DFT results

PBE predicts that nantokite (cuprous chloride) ((110) plane strained biaxially by -1.5%) has a softest optical mode frequency at q = 0 (negative if unstable) of 135.1 1/cm.
PBE predicts that NiC3N4 in I-42m (at 4 GPa) has a volume of 6.4 Å³ per atom.
PBE predicts that SnC in P63mc (started as P63mc (form 1)) has an energy per atom referenced to the R3m structure of -1.30 meV per atom.
PBE+D3(BJ) gives Ga4TeSe2S in P3m1 a lattice parameter a of 3.813 Å, a c-axis length of 15.84 Å, a ρ of 4.967 g/cm³ and a mean NN distance of 2.467 Å.